Calculated properties

Calculations on MgCdS2 in P3m1 with RPA@r2SCAN yield an energy relative to the P-4m2 structure of -3.49 meV/atom.
With SCAN+rVV10, we obtain for HfZrO4 in Cmmm an energy relative to the P-4m2 structure of 29.69 meV/atom.
With GFN1-xTB (tight binding), we obtain for GaAlP2 in I-42d an energy relative to the P-4m2 structure of -3.99 meV/atom.
With DFT-LDA, we obtain for GaAlSb2 in R3m an energy relative to the P-4m2 structure of -2.26 meV/atom.
Calculations on GaAlN2 in P3m1 with hybrid DFT (HSE06) (remark: doubtful: it includes the strain energy of another functional's geometry) yield an energy relative to the P-4m2 structure of -10.24 meV/atom.
Calculations on BeHgS2 in I-42d with DFT-LDA yield an energy relative to the P-4m2 structure of -53.54 meV/atom.
With r2SCAN+D3(BJ), we obtain for AgAlSe2 in P4_2/m (remark: doubtful: it includes the strain energy of another functional's geometry) an energy relative to the P-4m2 structure of 62.44 meV/atom.
With mBEEF, we obtain for chalcopyrite GaAlAs2 an energy relative to the P-4m2 structure of 1.38 meV/atom.
Calculations on chalcopyrite InGaP2 in I-42d with OFR2 yield an energy relative to the P-4m2 structure of -17.22 meV/atom.
With DFT (r2SCAN), we obtain for InAlSb2 in R3m an energy relative to the P-4m2 structure of 6.25 meV/atom.
With WC, we obtain for BeZnTe2 in I-42d (remark: doubtful: it includes the strain energy of another functional's geometry) an energy relative to the P-4m2 structure of -12.08 meV/atom.
With hybrid DFT (HSE06), we obtain for Al2CO in I-42d (remark: doubtful: it includes the strain energy of another functional's geometry) an energy relative to the P-4m2 structure of 2.09 meV/atom.